When BaPdAg2In (Imm2) is calculated with r²SCAN, the ħω_p is 4.84 eV, the RMS Fermi velocity is 6.77 ×10⁵ m/s, the product of resistivity and mean free path is 15.0 ×10⁻¹⁶ Ω m², the smallest principal plasma frequency is 4.05 eV, the ħω_p (max) is 5.36 eV and the product of resistivity and electron mean free path along the most favourable axis is 12.6 ×10⁻¹⁶ Ω m².

We ran r²SCAN on CaHf4S8 (R-3m, #166) and found that its ħω_p is 3.10 eV, its RMS Fermi velocity is 5.18 ×10⁵ m/s, its product of resistivity and mean free path is 27.2 ×10⁻¹⁶ Ω m², its smallest principal plasma frequency is 1.34 eV, its ħω_p (max) is 3.68 eV and its product of resistivity and electron mean free path along the most favourable axis is 19.5 ×10⁻¹⁶ Ω m².

We ran r²SCAN on Zr2Ru12P7 (P-6) and found that its ħω_p is 1.60 eV, its RMS Fermi velocity is 3.38 ×10⁵ m/s, its product of resistivity and mean free path is 65.6 ×10⁻¹⁶ Ω m², its smallest principal plasma frequency is 0.87 eV, its ħω_p (max) is 2.49 eV and its product of resistivity and electron mean free path along the most favourable axis is 27.2 ×10⁻¹⁶ Ω m².

We ran r²SCAN on YbNiIn4 (Cmcm, #63) and found that its ħω_p is 4.36 eV, its RMS Fermi velocity is 6.09 ×10⁵ m/s, its product of resistivity and mean free path is 16.6 ×10⁻¹⁶ Ω m², its smallest principal plasma frequency is 3.39 eV, its ħω_p (max) is 5.19 eV and its product of resistivity and electron mean free path along the most favourable axis is 12.2 ×10⁻¹⁶ Ω m².